Simulation summary

PbSn₄Te₅ in I4/mmm by r2SCAN -> formation energy -0.31 eV/atom
CoFe₂Ni₄Pt in Pmmm by SevenNet-0 (machine-learned potential) -> formation energy -0.04 eV/atom
CSe₈Si₂Sn in P3m1 by SevenNet-l3i5 (machine-learned potential) -> formation energy 0.25 eV/atom
CoNiRu in I4mm by SCAN (remark: doubtful: it includes the strain energy of another functional's geometry) -> formation energy 0.18 eV/atom
HgMg₂O₄Zn in P4/mmm by r2SCAN+rVV10 (remark: doubtful: it includes the strain energy of another functional's geometry) -> formation energy -1.79 eV/atom
C₅Hf₂Nb₂Ti in R3m by SevenNet-l3i5 (machine-learned potential) -> formation energy -0.81 eV/atom
Co₃RuSi₈ in Cmmm by PBEsol -> formation energy -0.51 eV/atom
Bi₂O₆PbSn in R3 by revPBE (remark: doubtful: it includes the strain energy of another functional's geometry) -> formation energy -1.03 eV/atom